Within B2GP-PLYP-D3(BJ)//ωB97X-D3(BJ), the gas-phase dissociation Zr(NMe2)(OH)2 → Zr(NMe2)(OH) + OH (remark: not checked against measurements; a ground state's spin is unsure) is found to have a dissociation energy at 0 K of 5.79 eV. Within DFT (r2SCAN), N substituting for O, with H added, near the a-HfO$_2$/a-InGaZn$_4$O$_7$ interface (6.7 Å from interface 1 on the amorphous InGaZn$_4$O$_7$ side) (remark: one site in one model; includes a wider rearrangement of the stack; the passivant doesn't stay bonded at the defect; not checked against measurements) is found to have a binding energy with respect to atomic H (positive = exothermic binding), q = +1 → +1 of 3.62 eV. Ti$_{\mathrm{Zr}}$ in baddeleyite (ZrO$_2$) (charge +2, spin 1, about C1 symmetry, nucleus: O with 3 Zr at 2.06 to 2.14 Å, 4.99 Å from the atom with the most spin) was studied in hybrid DFT (HSE06) (remark: a lower, rearranged state exists), where its isotropic hyperfine parameter a for ¹⁷O equals -2.87 MHz, its anisotropic part b of the ¹⁷O hyperfine interaction (A∥ = a$_{iso}$ + 2b) equals -3.33 MHz, its net unpaired spin inside the atomic Voronoi polyhedron equals 0.037 electrons, its s contribution to the site's PAW-sphere spin magnetisation equals 0.001 electrons and its p-orbital spin population in the atom's PAW sphere equals 0.034 electrons. An In atom (bonded to 4 O and 1 H; to 4 O without the defect; 2.12 Å from the defect) at interstitial H (charge -1; as H on metal; nearest metals Zn at 1.7 Å, In at 2.1 Å, Zn at 2.9 Å, In at 2.9 Å and Ga at 3.3 Å) in low-density amorphous InGaZnO$_4$ (4.75 g/cm³) was studied in LAK on r²SCAN geometries (remark: such values missed their lab check, which had only other elements; a learned potential made the glass; usually not the lowest form at this charge), where its ¹¹⁵In NMR quadrupolar coupling parameter C_Q equals -256 MHz.